{"compound": "K2Cu2PaS4", "space_group": "C2/m", "method": "r²SCAN", "Pa-site μ_spin magnitude (incl. SOC) [μ_B]": 0.66}
{"compound": "CuCr2PuO8", "space_group": "Cmmm", "method": "r2SCAN+U", "Cu-site μ_spin magnitude (incl. SOC) [μ_B]": 0.84, "Cr-site μ_spin magnitude (incl. SOC) [μ_B]": 1.98, "Pu-site μ_spin magnitude (incl. SOC) [μ_B]": 2.18, "net spin moment with SOC [μB per formula unit]": 4.91}
{"compound": "FePt3Al", "space_group": "C2/c", "method": "r²SCAN", "Fe-site μ_spin magnitude (incl. SOC) [μ_B]": 3.35, "Pt-site μ_spin magnitude (incl. SOC) [μ_B]": 0.20, "net spin moment with SOC [μB per formula unit]": 3.85}
{"compound": "Li2PbPuBr8", "space_group": "P-1", "method": "r2SCAN+U", "Pu-site μ_spin magnitude (incl. SOC) [μ_B]": 3.85, "net spin moment with SOC [μB per formula unit]": 3.88}
{"compound": "Ni2IrPd", "space_group": "Pmmm", "method": "r²SCAN", "Ni-site μ_spin magnitude (incl. SOC) [μ_B]": 0.68}
{"compound": "Cs2ReCl4F2", "space_group": "C2/m", "method": "r2SCAN+rVV10", "Re-site μ_spin magnitude (incl. SOC) [μ_B]": 1.34}
{"compound": "LiPuZrS4", "space_group": "Imma", "method": "r²SCAN", "Pu-site μ_spin magnitude (incl. SOC) [μ_B]": 4.46, "net spin moment with SOC [μB per formula unit]": 4.84}
{"compound": "Sr4Ir6O19", "space_group": "I23", "method": "r²SCAN", "Ir-site μ_spin magnitude (incl. SOC) [μ_B]": 0.37}
{"compound": "LiEu2IrO6", "space_group": "P21/c", "method": "r²SCAN", "Eu-site μ_spin magnitude (incl. SOC) [μ_B]": 6.10, "Ir-site μ_spin magnitude (incl. SOC) [μ_B]": 0.91, "O-site μ_spin magnitude (incl. SOC) [μ_B]": 0.18, "net spin moment with SOC [μB per formula unit]": 10.11}
{"compound": "Ag2ZnAuCl6", "space_group": "P1", "method": "r2SCAN+rVV10", "Au-site μ_spin magnitude (incl. SOC) [μ_B]": 0.41}
{"compound": "Fe2Ni3Pt3", "space_group": "Pmmm", "method": "r²SCAN", "Fe-site μ_spin magnitude (incl. SOC) [μ_B]": 3.41, "Ni-site μ_spin magnitude (incl. SOC) [μ_B]": 0.91, "Pt-site μ_spin magnitude (incl. SOC) [μ_B]": 0.41, "net spin moment with SOC [μB per formula unit]": 10.36}
{"compound": "TlNpSnCl6", "space_group": "P-31c", "method": "r2SCAN+rVV10", "Np-site μ_spin magnitude (incl. SOC) [μ_B]": 3.56}
{"compound": "Ag3PuI2Cl6", "space_group": "C2/m", "method": "r2SCAN+rVV10", "Pu-site μ_spin magnitude (incl. SOC) [μ_B]": 3.76}
{"compound": "Co2Rh3Pt2", "space_group": "Cmmm", "method": "r²SCAN", "Co-site μ_spin magnitude (incl. SOC) [μ_B]": 2.26, "Pt-site μ_spin magnitude (incl. SOC) [μ_B]": 0.33}
{"compound": "Cs2TlCrF6", "space_group": "Fm-3m", "method": "r2SCAN+U", "Cr-site μ_spin magnitude (incl. SOC) [μ_B]": 2.42}
{"compound": "Fe2Rh4Pt3", "space_group": "P-1", "method": "r²SCAN", "Fe-site μ_spin magnitude (incl. SOC) [μ_B]": 3.37}
{"compound": "HfZr2Zn2", "space_group": "P4/mbm", "method": "r²SCAN", "Hf-site μ_spin magnitude (incl. SOC) [μ_B]": 0.29, "net spin moment with SOC [μB per formula unit]": 1.18}
{"compound": "Co4Pt", "space_group": "Imma", "method": "r²SCAN", "Co-site μ_spin magnitude (incl. SOC) [μ_B]": 2.04, "Pt-site μ_spin magnitude (incl. SOC) [μ_B]": 0.34, "net spin moment with SOC [μB per formula unit]": 7.95}
{"compound": "Rb2AgHg2Cl8", "space_group": "C2/m", "method": "r2SCAN+rVV10", "Ag-site μ_spin magnitude (incl. SOC) [μ_B]": 0.34}
{"compound": "Na3Np2TiS6", "space_group": "C2/m", "method": "r²SCAN", "Np-site μ_spin magnitude (incl. SOC) [μ_B]": 3.42, "Ti-site μ_spin magnitude (incl. SOC) [μ_B]": 0.98, "net spin moment with SOC [μB per formula unit]": 8.74}
{"compound": "Cr2VTe4", "space_group": "C2/m", "method": "r²SCAN", "Cr-site μ_spin magnitude (incl. SOC) [μ_B]": 3.33, "V-site μ_spin magnitude (incl. SOC) [μ_B]": 2.46, "Te-site μ_spin magnitude (incl. SOC) [μ_B]": 0.18, "net spin moment with SOC [μB per formula unit]": 9.05}
{"compound": "Ba3CeNp2O9", "space_group": "P-3m1", "method": "r²SCAN", "Np-site μ_spin magnitude (incl. SOC) [μ_B]": 2.37}
{"compound": "GdI2Cl", "space_group": "C2/m", "method": "r2SCAN+rVV10", "Gd-site μ_spin magnitude (incl. SOC) [μ_B]": 6.93}
{"compound": "Mn2CoPtN", "space_group": "P4/mmm", "method": "r²SCAN", "Mn-site μ_spin magnitude (incl. SOC) [μ_B]": 3.21, "Co-site μ_spin magnitude (incl. SOC) [μ_B]": 1.57}